Simulation summary

anatase TiO2 (I41/amd), Au migration by the interstitial mechanism, path: the lowest for long-range travel, charge +1 by r2SCAN (remark: not checked against measurements) -> migration barrier at a hydrostatic volumetric strain of -1.5% 1.101 eV, migration barrier at a hydrostatic volumetric strain of +1.5% 0.997 eV, activation energy for migration under -2% biaxial strain in the (001) plane 1.080 eV, activation energy for migration under +2% biaxial strain in the (001) plane 0.834 eV, diffusion barrier for the most favourable orientation under uniaxial [100] loading, strain -1% 0.955 eV, diffusion barrier for the most favourable orientation under uniaxial [100] loading, strain +1% 0.904 eV
α-quartz germanium(IV) oxide, interstitial vanadium diffusion, path: the lowest for long-range travel along one line, charge +2 by r2SCAN (remark: a rival form or path lies close; the supercell may bias an open shell's anisotropy; not checked against measurements) -> migration barrier at a hydrostatic volumetric strain of -1.5% 0.349 eV, migration barrier at a hydrostatic volumetric strain of +1.5% 0.367 eV, activation energy for migration under -2% biaxial strain in the (001) plane 0.331 eV, activation energy for migration under +2% biaxial strain in the (001) plane 0.362 eV, diffusion barrier for the most favourable orientation under uniaxial [100] loading, strain -1% 0.354 eV, diffusion barrier for the most favourable orientation under uniaxial [100] loading, strain +1% 0.345 eV
α-elemental tantalum, diffusion of Ta-site Ge via Ta vacancies, path: the lowest for long-range travel by PBEsol (remark: this method missed its lab check) -> migration barrier at a hydrostatic volumetric strain of -1.5% 0.833 eV, migration barrier at a hydrostatic volumetric strain of +1.5% 0.816 eV, E_m at -2% biaxial (110) in-plane strain, most favourable orientation 0.746 eV, E_m at +2% biaxial (110) in-plane strain, most favourable orientation 0.711 eV, diffusion barrier for the most favourable orientation under uniaxial [100] loading, strain -1% 0.826 eV, diffusion barrier for the most favourable orientation under uniaxial [100] loading, strain +1% 0.827 eV
3C-gallium monophosphide, interstitial As (As_i) diffusion, path: the lowest for long-range travel, charge +1 by r2SCAN (remark: a rival form or path lies close; not checked against measurements) -> migration barrier at a hydrostatic volumetric strain of -1.5% 0.861 eV, migration barrier at a hydrostatic volumetric strain of +1.5% 0.885 eV, E_m at +2% biaxial (001) in-plane strain, most favourable orientation 1.006 eV, diffusion barrier for the most favourable orientation under uniaxial [110] loading, strain +1% 0.866 eV